{"compound": "La5In3(101) surface", "space_group": "I4/mcm", "system": "13.8 Å slab", "method": "SOGGA", "work function φ [eV]": 3.13}
{"compound": "ScAuSi(11-20) surface", "space_group": "P-6m2", "system": "4.2 Å slab", "method": "HSE06 hybrid DFT", "work function φ [eV]": 4.34}
{"compound": "TaNbMoMn(110) surface", "space_group": "P4mm", "system": "11.0 Å slab", "method": "HSE06 hybrid DFT", "remark": "doubtful: the cells may be in different spin or electronic states, so their differences needn't come from the stated change", "work function φ [eV]": 4.61}
{"compound": "PtAuAg2(010) surface", "space_group": "C2/m", "system": "8.5 Å slab", "method": "r2SCAN+SOC", "work function φ [eV]": 4.60}
{"compound": "Ti3Nb2", "space_group": "I4/mmm", "system": "(001) surface, 7.3 Å film", "method": "r2SCAN meta-GGA", "work function φ [eV]": 3.32}
{"compound": "Pd2B", "space_group": "Pnnm", "system": "(110) surface, 3.5 Å film", "method": "r2SCAN+SOC", "work function φ [eV]": 4.50}
{"compound": "Pd2Au(001) surface", "space_group": "C2/c", "system": "11.6 Å slab", "method": "DFT (PBEsol)", "work function φ [eV]": 5.49}
{"compound": "ZrTi2C3(110) surface", "space_group": "I4/mmm", "system": "6.7 Å slab", "method": "BEEF-vdW", "work function φ [eV]": 4.27}
{"compound": "YNiSn(10-10) surface", "space_group": "P-62m", "system": "6.2 Å slab", "method": "DFT (PBEsol)", "work function φ [eV]": 3.36}
{"compound": "CeOsSi3", "space_group": "I4mm", "system": "(100) surface, 6.2 Å film", "method": "DFT (PBEsol)", "work function φ [eV]": 4.25}
{"compound": "MgMnGe", "system": "(100)-oriented film, ca. 8 Å thick, outermost magnesium exchanged for gallium", "method": "r2SCAN meta-GGA", "work function φ [eV]": 4.70}
{"compound": "Ir2Rh(0001) surface", "space_group": "P-3m1", "system": "6.6 Å slab", "method": "r2SCAN meta-GGA", "work function φ [eV]": 5.40}
{"compound": "RbAgInCl6(100) surface", "space_group": "C2", "system": "3.5 Å slab", "method": "HSE06 hybrid DFT", "work function φ [eV]": 6.60}
{"compound": "NbSe4(100) surface", "space_group": "P4/mcc", "system": "17.6 Å slab", "method": "HSE06 hybrid DFT", "work function φ [eV]": 5.56}
{"compound": "CaLaYAg(110) surface", "space_group": "P4mm", "system": "7.7 Å slab", "method": "r2SCAN+D3(BJ)-ATM", "work function φ [eV]": 2.86}
{"compound": "MgAg3Zn3", "system": "(0001)-oriented film, thickness t ≈ 9 Å (ordered-cell indices), Hg substitution at the outermost Ag sites", "method": "HSE06 hybrid DFT", "work function φ [eV]": 4.31}